At the HSE level, In2GeAs2 (Imm2) shows a calculated band gap of 0.27 eV. According to r²SCAN+rVV10, AuBr2Cl (I4/mcm) has a field gradient Vzz at Br of 74.33 10²¹ V/m², an asymmetry η of the gradient at Br of 0.13, a quadrupole resonance frequency of ⁷⁹Br of 278.2 MHz and a quadrupole coupling of ⁷⁹Br of 554.8 MHz. According to PBE, from the Fermi surface, K2VMo5S6 (Pm) has a mean plasma frequency of 1.71 eV. According to HSE, ordered In0.5Al0.5S (I-42d) has a calculated band gap of 2.31 eV. According to a learned potential, Reuss's bound at 300 K, on a structure that the potential relaxed and DFT didn't, Li2MnZr2I12 (P-31m) has a Reuss bulk modulus at 300 K by a learned potential of 14 GPa. At the r²SCAN+rVV10 level, SrB6O10 (Cm) (remark: without LO-TO splitting) shows a highest zone-center phonon frequency of 1463 cm⁻¹. At the r²SCAN level, Y3Co4Ga7 (Immm) shows a density of 7.12 g/cm³, an energy above competing phases of 81 meV/atom, a cohesive energy of 4.10 eV/atom and a states at Fermi level of 0.47 per eV per atom. According to HSE, Na2LiVS4 (I-42m) has a calculated band gap of 2.00 eV. At the r²SCAN level, LiLaF4 (Amm2) shows a formation energy of -3.93 eV per atom. According to PBEsol, Reuss's bound at 300 K, Gd2Ni3B6 (Cmmm) has a Reuss bulk modulus at 300 K by PBEsol of 188.2 GPa. At the r²SCAN level, pyrochlore Sc2Si2O7 (Fd-3m) shows a density of 4.28 g/cm³, an energy above competing phases of 68 meV/atom and a cohesive energy of 6.76 eV/atom. As measured, it has a density of 4.28 g/cm³ (pyrochlore). At the r²SCAN level, K3WO3(PO4) (P3m1) shows a density of 3.77 g/cm³, an energy above competing phases of 89 meV/atom and a cohesive energy of 5.16 eV/atom.